DFT results

compound; system; functional; remark; result
amorphous MoO3 with 4.1 OH/nm² (model of the native oxide on Mo); "H2 adsorbed on a full inhibitor layer of aniline (bound by aniline + OH* → C6H6N* + H2O; 2.7 per nm²), supercell area of 1.46 nm²"; HSE06-D3(BJ)//r2SCAN+rVV10; "r2SCAN+rVV10 missed its lab check on layers' densities and losses; one patch of a glass that a learned potential made"; E_ads of the molecule (negative = bound) -0.08 eV
a-HfO2 slab with 6.7 surface OH per nm²; reaction O-H* + SiMe2(C2H4CF3)(NMe2) → O-SiMe2(C2H4CF3)* + HNMe2 (SiMe2(C2H4CF3)(NMe2) = (dimethylamino)dimethyl(3,3,3-trifluoropropyl)silane), cell footprint 1.19 nm², gas pressure set to 10 Pa; transition-state theory on r2SCAN+rVV10; "this method missed its lab check on sticking probabilities; a higher saddle may lie on the way; an upper limit; one patch of a glass that a learned potential made"; "Arrhenius activation energy of the surface reaction starting from the adsorbed state at 250 °C 0.99 eV; log10(ν / s⁻¹) of the reaction out of the adsorbed state at 250 °C 12.2; lg(k/s⁻¹) for the reaction starting from the adsorbed state, 250 °C 2.6; log10 of the reactive uptake coefficient at 250 °C -5.7"
pristine cubic TaN(100), distorted; inhibitor layer of ethanol (bound by EtOH → C2H5O* + ½ H2), supercell area of 1.54 nm²; RPBE//r2SCAN+rVV10; "r2SCAN+rVV10 missed its lab check on layers' densities and losses; its electronic state is in doubt"; full-layer coverage, until sites run out or further molecules gain over 0.9 eV less than the first 6.5 molecules per nm²
clean (100)-oriented TiN surface; "reaction [C4H9S]* + LaCp3 → C5H5* + [C4H9S]La(C5H5)2 (LaCp3 = tris(cyclopentadienyl)lanthanum) at a full inhibitor layer of butanethiol (bound by BuSH → C4H9S* + ½ H2; 5.6 per nm²), less one molecule per cell,, cell footprint 1.78 nm², gas pressure set to 10 Pa"; transition-state theory on rev-vdW-DF2//r2SCAN+rVV10; "not checked against measurements; from a constrained structure, not a true saddle; in the adsorbed product the ligand only bridges to the surface; other bonds change too; the reference layer relaxed to a lower form; the top may be a constrained point on the way into the layer; with estimated vibrations"; log10 of the back-reaction rate constant in s⁻¹ at 250 °C 10.5